Computed values

When orthorhombic BiCs<sub>3</sub>O<sub>4</sub> in Imm2, No. 44 is calculated with HSE06, the lattice constant a is 6.839 Å, the lattice constant b is 9.373 Å, the lattice constant c is 7.172 Å, the density is 4.852 g/cm³ and the mean distance to the nearest neighbour is 2.288 Å. When monoclinic CrW<sub>3</sub>O<sub>12</sub> in Cm, No. 8 (+3% isotropic strain within the (001) plane) is calculated with r2SCAN, the lattice constant a is 10.99 Å, the lattice constant b is 11.03 Å, the lattice constant c is 3.730 Å, the density is 5.843 g/cm³, the mean distance to the nearest neighbour is 1.759 Å and the shortest distance from W to its first shell of neighbours is 1.744 Å. We ran r2SCAN on cubic MoV<sub>4</sub>Ti in F-43m, No. 216 and found that its lattice constant a is 7.009 Å, its density is 6.704 g/cm³ and its mean distance to the nearest neighbour is 2.617 Å. When triclinic C<sub>7</sub>H<sub>8</sub>O<sub>2</sub>Te in P-1, No. 2 (-0.75% [010] uniaxial strain) is calculated with HSE06+D3, the lattice constant a is 7.907 Å, the lattice constant b is 7.962 Å, the lattice constant c is 8.095 Å, the density is 2.111 g/cm³, the mean distance to the nearest neighbour is 1.201 Å and the shortest distance from O to its first shell of neighbours is 1.236 Å. We ran PBEsol on monoclinic Pt<sub>3</sub>TeSe<sub>3</sub>S<sub>2</sub> in Cm, No. 8 and found that its lattice constant a is 11.97 Å, its lattice constant b is 3.734 Å, its lattice constant c is 8.263 Å, its density is 9.168 g/cm³, its mean distance to the nearest neighbour is 2.461 Å and its β of the conventional cell is 96.07 °. Measurements on Ga10NiLa2 (I4/mmm) find a = 4.292, c = 26.41 Å (Ce2NiGa10 type). When tetragonal Ga<sub>10</sub>NiLa<sub>2</sub> in I4/mmm, No. 139 is calculated with r2SCAN, the lattice constant a is 4.339 Å, the lattice constant c is 26.07 Å, the density is 6.993 g/cm³, the mean distance to the nearest neighbour is 2.610 Å, the shortest distance from Ni to its first shell of neighbours is 2.509 Å and the longest distance from Ni to its first shell of neighbours is 2.509 Å. When TiFe3Al2 in P4/mmm is calculated with PBEsol, the lattice constant a is 2.881 Å, the lattice constant c is 8.548 Å, the density is 6.303 g/cm³, the mean distance to the nearest neighbour is 2.481 Å, the shortest distance from Ti to its first shell of neighbours is 2.493 Å and the longest distance from Ti to its first shell of neighbours is 2.493 Å. When trigonal Sn<sub>2</sub>Pb<sub>3</sub>MgS<sub>6</sub> in P3m1, No. 156 (-0.5% isotropic strain within the (0001) plane) is calculated with r2SCAN, the lattice constant a is 4.063 Å, the lattice constant c is 20.39 Å, the density is 6.128 g/cm³, the mean distance to the nearest neighbour is 2.867 Å, the shortest distance from S to its first shell of neighbours is 2.711 Å and the longest distance from S to its first shell of neighbours is 2.989 Å. When rhombohedral ordered SnS<sub>0.4</sub>Se<sub>0.4</sub>Te<sub>0.2</sub> in R3m, No. 160 (at 0.5 gigapascals) is calculated with PBEsol, the lattice constant a is 4.189 Å, the lattice constant c is 51.04 Å, the density is 6.056 g/cm³, the mean distance to the nearest neighbour is 2.934 Å, the shortest distance from Sn to its first shell of neighbours is 2.880 Å and the longest distance from Sn to its first shell of neighbours is 3.107 Å. We ran r2SCAN on orthorhombic Sn<sub>4</sub>Mo<sub>3</sub>ReW<sub>4</sub> in Amm2, No. 38 and found that its lattice constant a is 4.499 Å, its lattice constant b is 4.499 Å, its lattice constant c is 21.99 Å, its density is 12.57 g/cm³, its mean distance to the nearest neighbour is 2.736 Å and its shortest distance from Re to its first shell of neighbours is 2.663 Å. We ran PBEsol on monoclinic Cu<sub>2</sub>Ca<sub>4</sub>S<sub>5</sub>O in C2/m, No. 12 and found that its lattice constant a is 5.704 Å, its lattice constant b is 14.03 Å, its lattice constant c is 5.700 Å, its density is 3.412 g/cm³, its mean distance to the nearest neighbour is 2.313 Å and its β of the conventional cell is 98.30 °. When Ac2SiI2 in P-3m1 (+2% biaxial strain in the (0001) plane) is calculated with rev-vdW-DF2, the lattice constant a is 4.717 Å, the lattice constant c is 10.81 Å, the density is 5.869 g/cm³, the mean distance to the nearest neighbour is 3.293 Å, the shortest distance from Ac to its first shell of neighbours is 3.207 Å and the longest distance from Ac to its first shell of neighbours is 3.421 Å.